Within optB88-vdW//rev-vdW-DF2, SiH2Cl2 adsorbed on Si-terminated C54-TiSi2(111) precovered with 15.4 F per nm² (1.36 nm² cell) (remark: the same calculation in rev-vdW-DF2 missed its lab check on clean surfaces; the surface itself rearranges; the layer rearranges into a lower form than its reference; an adsorbed state may be short-lived; may include a further rebuilding of the surface; it binds differently on the clean surface) is found to have a shift in adsorption energy vs. the clean surface (positive if weaker) of -0.08 eV. a SiH<sub>2</sub>I<sub>2</sub> surface species on the mixed Co–Si termination of CoSi(100) with cyclopentadienyl (Cp) preadsorbed at an areal density of 1.9 nm⁻² (cell cross-section 1.56 nm^2) was studied in r²SCAN+rVV10//rev-vdW-DF2 (remark: the same calculation in rev-vdW-DF2 missed its lab check on clean surfaces; it may split as it lands; an adsorbate has partly split; an adsorbed state may be short-lived; the slab's lower magnetic state isn't used; the clean surface's cell may differ in width), where its shift in adsorption energy vs. the clean surface (positive if weaker) equals 0.02 eV. Within RPBE//rev-vdW-DF2, AlI<sub>3</sub> adsorbed on the Al-terminated (110) face of Al<sub>3</sub>Ti after preadsorption of 3.6 N(CH<sub>3</sub>)<sub>2</sub> species per nm² (cell cross-section 1.4 nm^2) (remark: the same calculation in rev-vdW-DF2 missed its lab check on clean surfaces; the layer rearranges into a higher form than its reference, and a lower one may exist; an adsorbed state may be short-lived; it may split as it lands) is found to have a shift in adsorption energy vs. the clean surface (positive if weaker) of 2.08 eV. CH<sub>2</sub> on chd-precovered Ru(0001) (1.9 chd/nm²) (1.59 nm² cell, chd: 1,3-cyclohexadiene) was studied in r²SCAN+rVV10//rev-vdW-DF2 (remark: the same calculation in rev-vdW-DF2 missed its lab check on clean surfaces; the clean surface's cell may differ in width), where its shift in adsorption energy vs. the clean surface (positive if weaker) equals 0.14 eV. Within rev-vdW-DF2, CH<sub>3</sub>CH(CH<sub>3</sub>)OH on Mo(110) in the presence of preadsorbed EtCp (2.3 ligands/nm²) (cell cross-section 1.75 nm^2) (remark: this method missed its lab check on clean surfaces; the clean surface's cell may differ in width) is found to have a shift in adsorption energy vs. the clean surface (positive if weaker) of 0.41 eV. Within optB88-vdW//rev-vdW-DF2, adsorbed SiH<sub>4</sub> on the mixed Ru/Si-terminated (110) surface of CsCl-type RuSi with a precoverage of 13.4 O atoms per nm² (cell cross-section 0.97 nm^2) (remark: the same calculation in rev-vdW-DF2 missed its lab check on clean surfaces; the surface itself rearranges; the layer rearranges into a lower form than its reference; it may split as it lands; an adsorbed state may be short-lived; may include a further rebuilding of the surface; it binds differently on the clean surface) is found to have a shift in adsorption energy vs. the clean surface (positive if weaker) of 1.06 eV. Within r²SCAN+rVV10//rev-vdW-DF2, SiCl<sub>4</sub>* on Ni/Si-terminated NiSi(111) with 1.9 EtCp/nm² (cell cross-section 1.54 nm^2) (remark: the same calculation in rev-vdW-DF2 missed its lab check on clean surfaces; the clean surface's cell may differ in width) is found to have a shift in adsorption energy vs. the clean surface (positive if weaker) of -0.03 eV. Within RPBE//rev-vdW-DF2, acac adsorbed on Al-terminated θ-CuAl2(001) precovered with 10.9 Al per nm² (1.83 nm² cell, acac: acetylacetonate) (remark: the same calculation in rev-vdW-DF2 missed its lab check on clean surfaces; the surface itself rearranges; the layer rearranges into a higher form than its reference, and a lower one may exist; the clean surface's cell may differ in width) is found to have a shift in adsorption energy vs. the clean surface (positive if weaker) of 0.51 eV.